Computed values

r2SCAN on HSE06 geometries run on cubic GaAs, vacancy-boron pair (V_Ga–B_Ga), charge 0, spin 3/2, about Cs symmetry, nucleus: As with 1 B at 2.16 Å and 3 Ga at 2.49 Å, 3.47 Å from the atom with the most spin (remark: the ground state is unsure; the isotropic part lacks core polarization; in a test radical the isotropic part was over 25% off the all-electron value) finished: isotropic hyperfine coupling to arsenic-75 = 25.7 MHz, axial component T of the As-75 hyperfine tensor (A∥ = a_iso + 2T) = 5.69 MHz